Simulation summary

[DFT-LDA] Pt2Se3Te in Pm, Br substituting for Te, 1 in 4: electronic density of states near the Fermi level (within about 0.4 eV) = 0.359 states/eV per atom
[optB86b-vdW] Pd7Te in No. 225: electronic density of states near the Fermi level (within about 0.4 eV) = 1.261 states/eV per atom
[r²SCAN+rVV10] Sc5PdNi4 in No. 123: electronic density of states near the Fermi level (within about 0.4 eV) = 0.640 states/eV per atom
[GGA-PBEsol] Sc2Pd3Sn2 in No. 160, neutral vacant palladium site (14-fold site), simulation box of 28 atoms: electronic density of states near the Fermi level (within about 0.4 eV) = 0.580 states/eV per atom
[r²SCAN+rVV10] La6Al2NO in No. 225, iron-on-aluminum substitution, substituted fraction x = 1/8 (remark: doubtful: the run may have ended in a false, metastable or unconverged electronic or spin state): electronic density of states near the Fermi level (within about 0.4 eV) = 0.639 states/eV per atom, spin polarisation of the electronic states near the Fermi level = -8.36 %, total spin moment per cell = 1.891 μB, max. atomic spin moment m_s = 3.352 μB
[HSE06 hybrid DFT] Mo2C in No. 162: electronic density of states near the Fermi level (within about 0.4 eV) = 0.497 states/eV per atom
[MS0] Ta2MoPd in No. 123, tungsten-on-molybdenum substitution, substituted fraction x = 1/8: electronic density of states near the Fermi level (within about 0.4 eV) = 0.781 states/eV per atom
[WC] VWTaC3 in No. 156, tin-on-vanadium substitution, substituted fraction x = 1/4: electronic density of states near the Fermi level (within about 0.4 eV) = 0.456 states/eV per atom
[r2SCAN meta-GGA] BaAuSn3 in No. 107, palladium-on-gold substitution, substituted fraction x = 1/5: electronic density of states near the Fermi level (within about 0.4 eV) = 0.288 states/eV per atom
[GGA-PBEsol] Ba2Zn2Al in No. 12, magnesium-on-zinc substitution (9-fold site), substituted fraction x = 1/12: electronic density of states near the Fermi level (within about 0.4 eV) = 0.785 states/eV per atom
[AM05] Y3Ga in No. 65: electronic density of states near the Fermi level (within about 0.4 eV) = 1.190 states/eV per atom
[GGA-PBEsol] SrScAs in No. 139: electronic density of states near the Fermi level (within about 0.4 eV) = 1.085 states/eV per atom
[r2SCAN meta-GGA] La2Ag2Al3 in No. 12, lead-on-aluminum substitution (5-fold site), substituted fraction x = 1/12: electronic density of states near the Fermi level (within about 0.4 eV) = 0.569 states/eV per atom
[r²SCAN+rVV10] TaMo3Se6Te2 in No. 187 (remark: doubtful: the cell's symmetry or starting geometry may have kept it from a lower structure): electronic density of states near the Fermi level (within about 0.4 eV) = 0.261 states/eV per atom
[r²SCAN+rVV10] Co6Hf2ZrSi6 in No. 12, neutral zirconium-on-hafnium antisite defect, simulation box of 30 atoms: electronic density of states near the Fermi level (within about 0.4 eV) = 0.475 states/eV per atom
[r2SCAN meta-GGA] Ta6Co7 in R-3m, Zn substituting for Co (6-fold site), 1 in 28: electronic density of states near the Fermi level (within about 0.4 eV) = 1.051 states/eV per atom
[HSE06 hybrid DFT] ordered CaMg1.5Zn0.5 in No. 166: electronic density of states near the Fermi level (within about 0.4 eV) = 0.536 states/eV per atom
[r2SCAN meta-GGA] Fe6Ga2N in No. 123, sulfur-on-nitrogen substitution, substituted fraction x = 1/4: electronic density of states near the Fermi level (within about 0.4 eV) = 0.564 states/eV per atom, spin polarisation of the electronic states near the Fermi level = -51.98 %, total spin moment per cell = 59.97 μB, max. atomic spin moment m_s = 2.788 μB
[OFR2] Pd5Ag3 in No. 65: electronic density of states near the Fermi level (within about 0.4 eV) = 0.877 states/eV per atom
[r²SCAN+rVV10] Ta4V2C3 in No. 156, hafnium-on-tantalum substitution (site 3 of 4), substituted fraction x = 1/16: electronic density of states near the Fermi level (within about 0.4 eV) = 0.385 states/eV per atom
[r²SCAN+SOC] Ga3N2As in P3m1, neutral N vacancy (site 3 of 4), 36-atom cell: electronic density of states near the Fermi level (within about 0.4 eV) = 0.137 states/eV per atom
[GGA-PBEsol] Ba2CuAuO4 in P4/mmm, neutral Cu vacancy, 32-atom cell: electronic density of states near the Fermi level (within about 0.4 eV) = 0.720 states/eV per atom, spin polarisation of the electronic states near the Fermi level = -27.89 %, max. atomic spin moment m_s = 0.236 μB
[HSE06 hybrid DFT] Co3Ge4 in No. 12: electronic density of states near the Fermi level (within about 0.4 eV) = 0.470 states/eV per atom
[r²SCAN+SOC] CrB-type HfPt, neutral vacant hafnium site, simulation box of 24 atoms: electronic density of states near the Fermi level (within about 0.4 eV) = 0.533 states/eV per atom